amorphous SiO2 with a surface OH density of 4.1 nm⁻², band of the O-H stretch of hydrogen-bonded OH bonded to Si (2 modes per cell) at the reacting site after the step O-H* + Si(nPr)(OMe)3 → O-Si(nPr)(OMe)2* + MeOH, slab model with a cell area of 1.5 nm² by rev-vdW-DF2 (remark: not checked against measurements; one small patch, and a learned potential made the glass; the product may have lower forms) -> integrated IR absorption intensity per cell, polarised along the surface normal 400 km/mol
gas-phase dissociative electron attachment e⁻ + MoCp(NH2) → MoCp⁻ + NH2 by ωB97M-V//ωB97X-D3(BJ) (remark: not checked against measurements) -> thermochemical threshold E_th(0 K) 3.30 eV
gaseous aniline, C atom (bonded to H and 2 C; C-C 1.39 to 1.40 Å; one of 2 alike), gas phase, single molecule by r²SCAN ΔSCF on r²SCAN+rVV10 geometries -> C 1s photoelectron peak position on a vacuum-referenced binding-energy scale calibrated with one experimental line 289.86 eV, C 1s core-level shift with respect to C bound to 4 H atoms in gaseous CH4 -0.98 eV, initial-state part of BE(C 1s) − BE(1s of C bonded to 4 H in CH4 gas) 0.45 eV, C 1s final-state shift (screening part only) vs. C bonded to 4 H in CH4(g) -1.43 eV
Cl-loss channel forming CI2⁻ in DEA to gaseous CClI2 by r²SCAN-D4//ωB97X-D3(BJ) (remark: not checked against measurements) -> thermochemical threshold E_th(0 K) 0.84 eV
amorphous gallium zinc oxide with an atomic Ga:Zn ratio of 1:1, O atom (bonded to 1 Ga and 3 Zn at 1.87 to 2.08 Å), defect-free, melt-quenched sample 1 by HSE06 on r²SCAN geometries (remark: such values missed their lab check; a learned potential made the glass) -> C_Q(¹⁷O) 3.10 MHz
gas-phase electron-impact dissociative ionization ReF3 + e⁻ → F⁺ + ReF2 + 2e⁻ by CCSD(T)//ωB97X-D3(BJ) (remark: not checked against measurements) -> thermochemical threshold E_th(0 K) 21.82 eV
amorphous InGaZnO4 cooled from the melt at 3 K/ps, O atom (bonded to 1 In and 3 Zn at 1.92 to 2.15 Å), defect-free, melt-quenched sample 8 by HSE06 on r²SCAN geometries (remark: such values missed their lab check; a learned potential made the glass) -> C_Q(¹⁷O) 1.06 MHz
freestanding anatase (I41/amd) TiO2 (001) slab with 8 cation layers, clean surface by HSE06 on r²SCAN+rVV10 geometries (remark: not checked against measurements; the k-mesh can miss a band edge) -> ionisation energy I (mean of top and bottom faces) 7.50 eV, E_ea averaged over the two sides 4.23 eV, calculated VBM–CBM gap (counting any surface states) 3.27 eV
amorphous indium gallium oxide with an atomic In:Ga ratio of 1:2, O atom (bonded to 1 In and 2 Ga at 1.81 to 2.13 Å) (the lower in coupling of 2 such), defect-free, melt-quenched sample 1 by r²SCAN with semicore states (remark: such values missed their lab check; a learned potential made the glass) -> C_Q(¹⁷O) 4.47 MHz
gaseous AlCl3⁻, doublet, anion of: aluminium trichloride by ωB97X-D3(BJ) -> central atom–ligand distance d(Al–Cl) 2.191 Å, Cl–Al–Cl valence angle 108 °
N2O on the 2×1 Si(100) surface, each dimer half OH- and half H-terminated, with the OH ends all on one side of the row, coverage 0.85 per nm², reacted: split into N2 (unbound) and O (on Si), 1 N-O bond opened by ωB97M-V//r²SCAN+rVV10 (remark: not checked against measurements; other products may be lower) -> energy of reactive adsorption from the gas phase, negative for exothermic adsorption -5.61 eV
β-Ga2O3(-201) slab in vacuum (6 cation layers, bulk space group C2/m), indexed using lattice parameters 12.2, 3.0 and 5.8 Å, 2×1 simulation cell, 1 NH3 per 45 Å² added to each of the two surfaces by r²SCAN+rVV10 (remark: not checked against measurements; sensitive to the arrangement of H) -> mean bond length of OH with 3 nearest-neighbour cations at the face of lower vacuum energy 2.07 Å, avg. Bader charge of 3-fold cation-coordinated OH on the slab face with lower E_vac -0.66 e
helium–sulfur neutral-atom pair in isolation, zero of energy at infinitely separated atoms, lowest electronic state obtained by scalar-relativistic MP2 (remark: not checked against measurements) -> interaction energy at a separation of 1.2 Å 3.148 eV, interaction energy at a separation of 1.3 Å 2.450 eV, interaction energy at a separation of 1.4 Å 2.087 eV, interaction energy at a separation of 1.5 Å 1.899 eV, interaction energy at a separation of 1.6 Å 1.802 eV, interaction energy at a separation of 1.8 Å 1.144 eV
one Rh atom adsorbed on free-standing monolayer h-BN with a six-atom (one-ring) hole whose 6 rim atoms are each capped by one H by r²SCAN+rVV10 (remark: not checked against measurements; a trap on the path costs more to leave; leaving the opening costs more) -> activation energy for penetration of the sheet from the site where it lands 0.31 eV
t-phase ZrO2 (P42/nmc) doped with 6.25% La (cation-site basis) and 3.12% F (anion-site basis), 0 GPa, Zr30La2O62F2 quasirandom supercell, single configuration by r²SCAN+rVV10 -> average effective coordination number of F 2.7, mean bond length around F 2.221 Å
HCHO(ads) → HCO(ads) + H(ads) on Al3Sc(111) with mixed Al/Sc termination by harmonic transition-state theory on rev-vdW-DF2 (remark: this method missed its lab check on barriers) -> decadic logarithm of the forward rate coefficient in s⁻¹ at 200 °C 4.7, decadic logarithm of the forward rate coefficient in s⁻¹ at 300 °C 6.1, decadic logarithm of the forward rate coefficient in s⁻¹ at 400 °C 7.2, log10 of the backward rate constant in site⁻¹ s⁻¹ at 300 °C and unit coverages 8.3, log10 of the reaction probability per gas-surface collision at 300 °C 0.0
amorphous indium zinc oxide with an atomic In:Zn ratio of 1:3, O atom (neighbours Zn at 1.94 Å (which has 4 O), In at 2.03 Å (5 O), Zn at 2.06 Å (4 O), Zn at 2.09 Å (6 O); 2.53 Å from the defect) at interstitial H (charge -1; as H on metal; nearest metals Zn at 1.7 Å, Zn at 1.7 Å, Zn at 2.9 Å, In at 2.9 Å and Zn at 3.1 Å) by r2SCAN (remark: such values missed their lab check; a learned potential made the glass; usually not the lowest form at this charge) -> C_Q(¹⁷O) -3.05 MHz, quadrupolar asymmetry 0.78
Y,Nb co-doped antipolar orthorhombic Pbca ZrO2 with 3.12% Y and 3.12% Nb on the cation sites, 0 GPa, Zr30YNbO64 quasirandom supercell, single configuration by r²SCAN+rVV10 (remark: not checked against measurements) -> smallest pseudocubic lattice constant 5.036 Å, intermediate pseudo-cubic cell parameter 5.087 Å, longest edge of the pseudocubic cell 5.262 Å
gas-phase dissociative ionization e⁻ + Rh(Me-amd)(C2H4) → Rh(Me-amd)⁺ + C2H4 + 2 e⁻, Me-amd: N,N'-dimethylacetamidinato by B2GP-PLYP-D3(BJ)//ωB97X-D3(BJ) (remark: not checked against measurements) -> thermochemical threshold E_th(0 K) 8.48 eV
hydrogenated amorphous silicon carbide (SiC:H) with 42% H (modelled as Si40C44H60), reaction Si-Si + HCl → Si-Cl + H-Si of one molecule with one Si-Si bond, mean over 3 typical bonds by PBE0-D3(BJ) on r²SCAN+rVV10 geometries (remark: the same calculation in r2SCAN+rVV10 missed its lab check on reaction energies; the glass is a bond-switching model; many such bonds gave no path) -> Δ_rE relative to the infinitely separated molecule and glass, negative if exoergic 0.10 eV
Ir-on-Ir(111) thermal ALD with an Ir(EtCp)(1,5-cyclooctadiene) half-cycle followed by the CH3OH half-cycle, doses: 10 Pa for 2 s then 100 Pa for 10 s, with 5 s purges, cod: 1,5-cyclooctadiene by a mean-field microkinetic model on optB88-vdW//rev-vdW-DF2 (worse than guessing on published processes) (remark: this model missed its lab check; the model has no sink for the precursor's carbon, so any that stays limits growth; no growth of Ir, with solid C favoured; that may be false, as this functional puts deposition too far uphill) -> net Ir atom uptake per ALD cycle at 200 °C 0.00 atoms/nm², net Ir atom uptake per ALD cycle at 300 °C 0.00 atoms/nm², net Ir atom uptake per ALD cycle at 400 °C 0.00 atoms/nm²
oxygen vacancy (V_O) close to the interface between amorphous HfO2 and amorphous Al2O3, d = 1.0 Å from interface 2 into a-Al2O3, first shell 2 Al / 1 Hf, E_F = E_V (a-HfO2), μ ref. O2 molecule by HISS (remark: one site in one model; not converged with the cell's size; a lower structure may be missing; not checked against measurements) -> formation energy of the +2 charge state -2.10 eV
the gas-phase reaction HfCl3(NH2) → HfCl3 + NH2 by a collision-limit estimate on CCSD(T)//PBE0-D3(BJ) (remark: not checked against measurements) -> upper limit of log10 k∞ (k∞ in s⁻¹) at 200 °C -31.9, upper limit of log10 k∞ (k∞ in s⁻¹) at 300 °C -23.4, upper limit of log10 k∞ (k∞ in s⁻¹) at 400 °C -17.4
bare Mo(110), reaction MoO2Cl2 → MoO2Cl* + Cl* at a full inhibitor layer of ethanol (bound by EtOH → C2H5O* + ½ H2; 5.9 per nm²), 1.54 nm² cell by r²SCAN+rVV10 (remark: not checked against measurements; the inhibitors move aside, over an unknown barrier) -> reaction energy with the products still adsorbed, referenced to the separated reactants -3.38 eV